{"formula": "BN", "sg": "F-43m", "case": "C on B's site next to a vacancy of B, charge -1, spin 1/2, about Cs symmetry, nucleus: B with 4 N at 1.52 to 1.59 Å, 1.52 Å from the atom with the most spin, mean of 2 alike", "xc": "hybrid DFT (HSE06)", "remark": "in a test radical the isotropic part was over 25% off the all-electron value", "isotropic component of the boron-11 hyperfine interaction [MHz]": -18.6, "b(¹¹B) (A∥ = a + 2b) [MHz]": 3.02}